crystal & symmetry & method & result \\
\hline
ordered ScPt2In0.5Al0.5 & P-3m1 & DFT-r2SCAN & mean Bader charge (Sc) 1.73 e; mean Bader charge (Pt) -1.52 e; mean Bader charge (In) 0.71 e; mean Bader charge (Al) 1.91 e \\
RbNaHfF6 & P-31c & DFT-r2SCAN & mean Bader charge (Rb) 0.94 e; mean Bader charge (Na) 0.91 e; mean Bader charge (Hf) 2.89 e; mean Bader charge (F) -0.79 e \\
Sr2RuIrIn4 & Amm2 & DFT-r2SCAN & mean Bader charge (Sr) 1.35 e; mean Bader charge (Ru) -1.11 e; mean Bader charge (Ir) -1.52 e; mean Bader charge (In) -0.02 e \\
EuAg2InS4 & I-42m & DFT-r2SCAN & mean Bader charge (Ag) 0.45 e; mean Bader charge (Eu) 1.68 e; mean Bader charge (In) 1.31 e; mean Bader charge (S) -0.97 e \\